Within r2SCAN, an In atom (bonded to 6 O; 3.00 Å from the defect) at interstitial H (charge +1; as a hydroxyl; nearest metals In at 2.5 Å, Ga at 2.5 Å, Zn at 2.5 Å, In at 2.5 Å and In at 3.0 Å) in InGaZnO₄ in the amorphous phase (remark: such values missed their lab check, which had only other elements; a learned potential made the glass) is found to have a ¹¹⁵In nuclear quadrupole coupling constant (C_Q) of -190 MHz and a η_Q of 0.68.